initially clean Si(100)-p(2×2) with buckled dimers after adsorption of 6.8 F atoms per nm², removal of one surface atom as SiF2(g), cell area 1.18 nm² by r2SCAN+rVV10 (remark: not checked against measurements; an upper bound) → removal energy of the most easily removed site found, with surface species providing any ligands 4.92 eV